Simulation summary

We ran PBE on Na2PtO2 (Immm) (+2.4% biaxial strain in the (001) plane) and found that its calculated smallest direct gap is 1.642 eV.

We ran PBEsol on SbMnO3 (P63/mmc) and found that its formation energy is -1.36 eV per atom.

We ran GFN1-xTB (tight binding) on MoNbS2Se2 (#187) ((0001) in-plane biaxial strain of +1.5%) and found that its volume is 18.1 Å³ per atom.

When InOBr (Pmmn) is calculated with vdW-DF-cx (remark: without LO-TO splitting), the highest zone-center phonon frequency is 601 cm⁻¹.

When Hg2SeTe (P4/mmm) is calculated with PET-OMat-S (machine-learned potential), the formation energy is 0.00 eV per atom.

When NaCl-type indium(II) telluride ((001) in-plane biaxial strain of +1%) is calculated with PBE, the density of states within about 0.2 eV of the Fermi level is 0.512 states/eV per atom, the energy relative to the unstrained cell is 1.275 meV/atom and the mean in-plane stress, positive in tension is 0.653 GPa.

When Ca4PBiO (#107) ((100) in-plane biaxial strain of +0.5%) is calculated with PBE, the volume is 25.0 Å³ per atom.

When La2YScO6 (Amm2) is calculated with B3LYP, the calculated band gap is 5.26 eV.

When W2TaZrSi8 (#21) (-2% uniaxial deformation along [100]) is calculated with PBEsol, the volume is 14.1 Å³ per atom.

We ran SevenNet-0 (machine-learned potential) on AlScLi2O4 (#164) and found that its lowest optical phonon at the zone centre (negative if imaginary) is -156.9 cm⁻¹.

When a two-dimensional (2D) nanosheet of FeNiPBr (+0.8% in-plane uniaxial strain perpendicular to the shortest lattice vector) is calculated with PBEsol (remark: without LO-TO splitting), the highest zone-center phonon frequency is 434 cm⁻¹.

We ran r²SCANh on Mn4Se3Te (Pmm2) (-3.6% uniaxial strain along [100], other dimensions held) and found that its net magnetic moment is 0.00 μB per atom.